an extra Be atom in fluorosilicate glass (SiOF) with 7% F, charge 0, mean over cells by HSE06 on r2SCAN geometries (remark: not checked against measurements; the glass is a bond-switching model; charge or spin leaves the guest in some cells; a lower path may be missing) → barrier to diffuse 10 Å from its lowest-energy site 3.75 eV
Ir(C2H4)2(acac) adsorbed on Ir(111) precovered with 5.6 CO per nm², 1.61 nm² cell, acac: acetylacetonate by r2SCAN+rVV10//rev-vdW-DF2 (remark: the same calculation in rev-vdW-DF2 missed its lab check on clean surfaces) → binding energy to the surface (negative if bound) -2.25 eV
β-silicon nitride, Mg_{Si}–P_{Si}, charge 0, spin 1/2, about C1 symmetry, nucleus: N with 2 Si at 1.74 Å and 1 Mg at 2.00 Å, with the most spin by DD-PBE0 on HSE06 geometries → isotropic hyperfine parameter A_iso of ¹⁴N 23.5 MHz, nitrogen-14 anisotropic hyperfine parameter (A∥ − a)/2 36.1 MHz, CQ(¹⁴N) 5.05 MHz, Voronoi spin population of the atom 0.749 electrons
A-lanthanum oxide, Ti_{La} defect, charge 0, spin 1/2, about Cs symmetry, nucleus: O with 1 Ti at 1.91 Å and 3 La at 2.50 to 2.58 Å, 1.91 Å from the atom with the most spin, mean of 2 alike by hybrid DFT (HSE06) → ¹⁷O principal hyperfine coupling constant (smallest in magnitude) 2.00 MHz, intermediate-magnitude principal value of the ¹⁷O hyperfine tensor 4.28 MHz, ¹⁷O A-tensor eigenvalue of largest magnitude 5.67 MHz, A_iso^core(¹⁷O) -1.86 MHz